Ni60Al15N25 as a non-crystalline solid (melt-quenched, begun with parallel moments, atoms at rest) was studied in r2SCAN + Kubo-Greenwood on PBEsol geometries (remark: the same calculation in PBEsol missed its lab check on glasses; some light atoms bonded to each other; this functional tends to overestimate metals' moments; a learned potential made the glass), where its single-channel residual resistivity for spin along the starting moments equals 460 μΩ-cm and its ρ_res of the spin channel opposite to the starting moments alone equals 450 μΩ-cm.
Within r2SCAN + Kubo-Greenwood on PBEsol geometries, amorphous Ni45Al30N25 (melt-quenched, begun with parallel moments, atoms at rest) (remark: the same calculation in PBEsol missed its lab check on glasses; the true value may be far higher, owing to localization; its elements have begun to separate, so it may depend on the cell's size; this functional tends to overestimate metals' moments; a learned potential made the glass) is found to have a single-channel residual resistivity for spin along the starting moments of 660 μΩ-cm and a ρ_res of the spin channel opposite to the starting moments alone of 640 μΩ-cm.